At the r2SCAN on HSE06 geometries level, a defect pair of a Mn atom occupying a Ga lattice site and a Sc atom occupying a Ga lattice site (MnGa–ScGa) in GaN (charge 0, spin 2, about Cs symmetry, nucleus: Ga with 4 N at 1.94 to 1.95 Å, 3.13 Å from the atom with the most spin, mean of 2 alike) (remark: the isotropic part lacks core polarization; in a test radical the isotropic part was over 25% off the all-electron value) shows a gallium-69 contact hyperfine constant of 17.0 MHz and a ⁶⁹Ga anisotropic hyperfine parameter b (A∥ = a + 2b) of 0.90 MHz. At the PBEsol on HSE06 geometries level, a Mn atom occupying a Ga lattice site (MnGa) in GaAs (charge 0, spin 2, about C3v symmetry, nucleus: Ga with 4 As at 2.44 to 2.46 Å, 4.01 Å from the atom with the most spin, mean of 3 alike) (remark: the isotropic part lacks core polarization) shows a gallium-69 contact hyperfine constant of 21.6 MHz and a ⁶⁹Ga anisotropic hyperfine parameter b (A∥ = a + 2b) of 0.77 MHz. According to DD-PBE0 on HSE06 geometries, a defect pair of a Zn atom occupying a Ga lattice site and a Zn atom occupying a Ga lattice site (ZnGa–ZnGa) in beta-Ga<sub>2</sub>O<sub>3</sub> in No. 12 (charge -1, spin 1/2, on the Ga site with 4 O at a mean 1.84 Å and the Ga site with 4 O at a mean 1.84 Å, about Cs symmetry, nucleus: Ga with 4 O at 1.83 to 1.86 Å, 3.28 Å from the atom with the most spin, mean of 2 alike) (remark: the isotropic part lacks core polarization) has a gallium-69 contact hyperfine constant of -11.3 MHz and a ⁶⁹Ga anisotropic hyperfine parameter b (A∥ = a + 2b) of 0.48 MHz. According to DD-PBE0 on HSE06 geometries, a defect pair of an O atom occupying a P lattice site and a missing Ga atom (OP–VGa) in GaP (charge -1, spin 1/2, about C1 symmetry, nucleus: Ga with 4 P at 2.34 to 2.38 Å, 2.34 Å from the atom with the most spin) (remark: the isotropic part lacks core polarization) has a gallium-69 contact hyperfine constant of -32.0 MHz and a ⁶⁹Ga anisotropic hyperfine parameter b (A∥ = a + 2b) of 1.40 MHz.